Calculated properties

Compound & Space group & System & Theory & Remark & Result \\
\hline
FeIr2Pd & R3m & - & MACE-MPA-0 (machine-learned potential) & - & elastic constant C44 87.52 GPa; Poisson's ratio (Hill average) 0.306; longitudinal speed of sound in a polycrystal 5.052 km/s; transverse speed of sound in a polycrystal 2.669 km/s; elastic Debye temperature 368.8 K \\
Mg2ZnO3(100) slab & Cmc21 & 14.7 Å film & r2SCAN & - & surface energy 1.56 J/m² \\
Y2Se3(001) slab & Fddd & 12.1 Å film & PET-MAD-S 1.6 (machine-learned potential) & - & surface energy 0.55 J/m² \\
Sc4Bi2O & I4/mmm & - & PBEsol & - & energy of formation -1.32 eV per atom \\
V6PdAl & Pm-3 & neutral Pd vacancy (Vac_Pd), 32-atom cell & LDA & - & density of states within about 0.4 eV of the Fermi level 1.389 states/eV per atom \\
HgZn2S3 & Fdd2 & - & r2SCAN & - & volume 21.5 Å³ per atom \\
Ti2RuCoSi2(100) slab & Pmn21 & 7.6 Å film & PBEsol & - & density of states within about 0.2 eV of the Fermi level 0.857 states/eV per atom \\
SrCuP(11-20) slab & P-6m2 & 18.2 Å film & PBEsol & - & density of states within about 0.2 eV of the Fermi level 0.164 states/eV per atom \\
hR24-WB3 & R-3m & - & SevenNet-0 (machine-learned potential) & without LO-TO splitting & top optical phonon 888 cm⁻¹ \\
SnAu2F8 & P-1 & 2D sheet, 2 layers & SevenNet-l3i5+D3(BJ) (machine-learned potential) & - & cleavage energy 0.24 J/m² \\
RhPt2Cu5 & I4/mmm & neutral antisite Rh on the Cu sublattice (RhCu) (next to 6 Cu, 4 Pt and 2 Rh), 32-atom cell, from the pure elements & MACE-MPA-0 (machine-learned potential) & - & defect formation energy 0.20 eV \\
Sc2ZrN2(11-20) slab & R-3m & 9.6 Å film & HSEsol & - & density of states within about 0.2 eV of the Fermi level 0.403 states/eV per atom \\
ordered Hf0.5Zr0.5S1.5Te0.5 & P-3m1 & neutral antisite S on the Hf sublattice (SHf), 36-atom cell & HSE06+D3(BJ) & - & density of states within about 0.4 eV of the Fermi level 0.202 states/eV per atom \\
TiVO4(110) slab & C2221 & 4.6 Å film & HSEsol & - & theoretical band gap 2.28 eV \\
Cu2RhSe4 & P2/m & Se-site Cl (ClSe) (next to 2 Cu and 2 Rh), 1 in 16 & r2SCAN & - & density of states within about 0.4 eV of the Fermi level 0.426 states/eV per atom \\
Ti7Nb3 & - & (100)-oriented slab, about 13 Å thick (on the ordered crystal's own axes) & HISS & - & density of states within about 0.2 eV of the Fermi level 0.910 states/eV per atom \\
LuH2Br & R-3m & - & BEEF-vdW & - & volume 15.6 Å³ per atom \\
ordered Ga0.8Al0.2P0.6As0.4(11-20) slab & R3m & 5.9 Å film & optB88-vdW & - & ionization potential 5.55 eV \\
MnGa2Se4 & I-4 & Ag substituting for Mn, 1 in 5 & PBEsol & - & substitution energy 0.72 eV \\
SrPtIn4(110) slab & Cmcm & 4.4 Å film & r2SCAN & - & mean distance to the nearest neighbour 2.806 Å; distance between the film's outermost nuclei 3.190 Å; shortest distance between two atoms 2.699 Å \\
Ca3GaO & Pm-3m & Ga-site In (InGa), 1 in 8 & HSE06 & - & substitution energy -0.22 eV \\
Zr6CN2 & P-31m & neutral C interstitial, 27-atom cell, from the pure elements & PBEsol & - & defect formation energy -2.16 eV \\
YNiGeSi & Cmcm & (001) surface, 8.0 Å film & r2SCAN & - & density of states within about 0.2 eV of the Fermi level 0.467 states/eV per atom \\
HfNbCoSi2 & C2/m & Si-site Ge (GeSi) (next to 3 Co, 4 Hf, 1 Nb and 1 Si), 1 in 12 & HSE06 & - & substitution energy 0.76 eV \\